First-principles data

Crystal, Symmetry, System, Method, Remark, Result
a-In-Ga-O (cation ratio In:Ga = 1:1), -, "O atom (neighbours Ga at 1.85 Å (which has 5 O), In at 2.07 Å (5 O), In at 2.09 Å (6 O)), defect-free, quenched sample 2, 1 eV broadening, energy scale calibrated to ZnO's measured peak", r2SCAN with half a core hole, such values missed their lab check; a learned potential made the glass, "rising-edge energy at 0.25 Mb in the O K-edge absorption spectrum 531.47 eV; E_centroid (O K-edge XAS, 528–548 eV) 539.21 eV; O K-edge NEXAFS peak position (1st of 3) 533.2 eV; energy position of oxygen K-edge XANES peak 2 of 3 540.3 eV; energy position of peak 3 of 3 in the O K-edge absorption spectrum 546.2 eV"
Σ3 [1-10] asymmetric tilt grain boundary with (55-1)/(117) boundary planes in fcc Rh, -, -, r²SCAN, not checked against measurements, ideal work of separation 4.31 J m-2
Ti at the coincidence interface of Ru(0001) with Ti(0001), -, "one solute atom per 1.01 nm², matched at 16:13 surface cells, rotated by 13.9°, Ti strained by 2.2% and 2.2%", r²SCAN, "not checked against measurements; an idealized interface, with no sites tried inside the Ti", min E_seg vs. substitutional solute in bulk Ru (E_seg < 0: segregation favored) -0.26 eV
the gas-phase reaction MoOCl4 + Si(CH3)(OSiH3)3 → MoO(CH3)Cl3 + SiCl(OSiH3)3, -, second reactant: a molecular model of a methyl; surface modeled: a low-k organosilicate, transition-state theory with Eckart tunneling on PBE0-D3(BJ)//ωB97X-D3(BJ), not checked against measurements, log₁₀[k∞(100 °C)/(cm³ molec⁻¹ s⁻¹)] -40.0; log₁₀[k∞(200 °C)/(cm³ molec⁻¹ s⁻¹)] -35.0; log₁₀[k∞(300 °C)/(cm³ molec⁻¹ s⁻¹)] -31.8; log₁₀[k∞(400 °C)/(cm³ molec⁻¹ s⁻¹)] -29.4
a-SiO2 (4.1 OH/nm²), -, "tricarbonyl(1,3-cyclohexadiene)ruthenium adsorbed on a full inhibitor layer of bis(dimethylamino)dimethylsilane (bound by SiMe2(NMe2)2 + H* → SiC4H12N* + C2H7N; 2.1 per nm²), 1.45 nm² cell", transition-state theory on rev-vdW-DF2//r2SCAN+rVV10, not checked against measurements; one patch of a glass that a learned potential made; the slab has a lower form; with estimated vibrations, molecular desorption activation energy from the local Arrhenius slope at 250 °C 0.57 eV; base-10 logarithm of the rate constant for desorption of the intact molecule in s⁻¹ at 150 °C 11.2; base-10 logarithm of the rate constant for desorption of the intact molecule in s⁻¹ at 250 °C 12.6
NH2 adsorbed on (CH3)3CN-precovered Mo(110) with 2.9 (CH3)3CN per nm², -, 1.75 nm² cell, r2SCAN+rVV10//rev-vdW-DF2, the same calculation in rev-vdW-DF2 missed its lab check on clean surfaces; the clean surface's cell may differ in width, ΔE_ads relative to the clean surface (positive = weaker adsorption) 0.24 eV
Lu4Ru7Ge6, Im-3m, r2SCAN structure, r²SCAN, -, "ρ₀ × λ, isotropic constant electron mean free path 24.9 ×10⁻¹⁶ Ω m²"
SiH3I on Ru/Si-terminated RuSi(110) (CsCl prototype), -, -, detailed balance with unit sticking on r2SCAN+rVV10//rev-vdW-DF2, "the same calculation in rev-vdW-DF2 missed its lab check on binding energies; a pose with a barely broken bond is lower; some starts fell apart, so it may be short-lived", base-10 logarithm of the desorption rate constant in s⁻¹ at 200 °C -4.1; base-10 logarithm of the desorption rate constant in s⁻¹ at 300 °C -0.5; base-10 logarithm of the desorption rate constant in s⁻¹ at 400 °C 2.0
HNEt2 adsorbed on amorphous Al2O3 with 7.2 OH per nm², -, "coverage 0.90 per nm², intact", ωB97M-V//r2SCAN+rVV10, "not checked against measurements; one small patch, and a learned potential made the glass; the surface is metastable, as it has a lower form", E_ads (negative for stable adsorption) -1.54 eV
diffusion of the Si vacancy along the coincidence interface of C54 TiSi2(001) with Si-terminated 3C-SiC(111), -, "matched at 3:7 surface cells, rotated by 10.7°, SiC strained by 1.6% and 1%, with a the shortest axis and c the longest", r²SCAN, this method missed its lab check; an idealized interface; may depend on the cell's width, segregation energy of the defect from the TiSi2 lattice interior (negative = trapped at the boundary) -1.96 eV
"CH3CHCH* → CH2CHCH* + H* step on the Si-terminated RhSi(011) slab (MnP prototype, axes b < a < c)", -, -, r2SCAN+rVV10//rev-vdW-DF2, not checked against measurements, ΔrE for separately adsorbed species -0.20 eV
bare W(110), -, "MoCl5 adsorbed on a full inhibitor layer of ethanethiol (bound by EtSH → C2H5S* + ½ H2; 6.1 per nm²), less one molecule per cell,, 1.48 nm² cell", transition-state theory on rev-vdW-DF2//r2SCAN+rVV10, "not checked against measurements; the inhibitors move aside, over an unknown barrier; with estimated vibrations", molecular desorption activation energy from the local Arrhenius slope at 400 °C 3.74 eV; base-10 logarithm of the rate constant for desorption of the intact molecule in s⁻¹ at 250 °C -17.4; base-10 logarithm of the rate constant for desorption of the intact molecule in s⁻¹ at 400 °C -9.3; base-10 logarithm of the rate constant for desorption of the intact molecule in s⁻¹ at 550 °C -4.2
amorphous In-Ga-Zn-O (In:Ga:Zn = 3:1:2), -, "O atom (bonded to 1 In and 2 Zn; to 2 In and 2 Zn without the defect; 1.99 Å from the defect) at interstitial H (charge -1; as a hydroxyl; nearest metals Zn at 2.3 Å, Zn at 2.5 Å, In at 2.8 Å, In at 2.8 Å and Zn at 2.9 Å)", HSE06 on r2SCAN geometries, "such values missed their lab check; a learned potential made the glass; it may ionize in a larger cell; metals trap two of the electrons, and in HSE06 such forms are almost never as stable as charge +1", ¹⁷O quadrupolar coupling constant C_Q 2.91 MHz
fragmentation of surface-bound Mo(HCl)NCl3 into surface-bound MoNCl3 and HCl on the (001) face of beta-Mo2N terminated by molybdenum and nitrogen, -, -, RPBE//rev-vdW-DF2, this method puts whole depositions too far uphill, ΔrE for separately adsorbed species -0.23 eV
gas-phase reaction SeHCl → SeCl + H, -, -, a collision-limit estimate on PBE0-D3(BJ), not checked against measurements, "log10 k∞ (s⁻¹), upper bound, 200 °C -16.3; log10 k∞ (s⁻¹), upper bound, 300 °C -10.7; log10 k∞ (s⁻¹), upper bound, 400 °C -6.7"
clean C54-TiSi2(001) surface, -, "reaction HfCl4 → HfCl3* + Cl* at a full inhibitor layer of butanal (bound by butanal → C4H7O* + H*; 3.8 per nm²), less one molecule per cell,, 1.57 nm² cell, gas at 10 Pa", transition-state theory on rev-vdW-DF2//r2SCAN+rVV10, "not checked against measurements; other bonds change too; the inhibitors move aside, over an unknown barrier; the slab has a lower form; with estimated vibrations", "log10(k_rev/s⁻¹) at 250 °C 12.4; lg(rf / s⁻¹) per site, reverse reaction excluded, T = 250 °C 4.1"